compound; system; functional; remark; result
vacuum-separated ZrO2 (111) slab containing 5 cation planes and constructed from the non-centrosymmetric orthorhombic structure (space group Pca2_1); top and bottom surfaces each with 3 adsorbed HCl per 46 Å² cell, polar direction c; LDA on r²SCAN+rVV10 geometries; "not checked against measurements; includes the effect of the field from its faces' net charge; it may have no barrier to the lower form; only metastable"; "surface excess energy per unit area relative to the parent crystal and gaseous HCl at 0 K, averaged over both sides -0.239 J/m2; relative energy ΔE taking the bulk m-phase (P21/c) and isolated HCl at 0 K as zero -28.2 meV per cation; E_ads per HCl on the clean slab (negative if exothermic) -1.688 eV"
vacuum-separated HfO2 (111) slab containing 5 cation planes and constructed from the non-centrosymmetric orthorhombic structure (space group Pca2_1); polar axis along c, 2 O per surface replaced by 2 F each, per 45 Å² cell; r²SCAN on r²SCAN+rVV10 geometries; "not checked against measurements; includes the effect of the field from its faces' net charge; it may have no barrier to the lower form; only metastable"; "excess energy normalised to surface area, averaged over both sides, taking the crystal and free HF and H2O at 0 K as zero -0.024 J/m2; energy with respect to the bulk monoclinic (P21/c) phase and isolated HF and H2O molecules at 0 K 54.9 meV per cation; ΔE per O → 2 F exchange vs. the bare slab (HF in, H2O out, negative if favorable) -2.139 eV"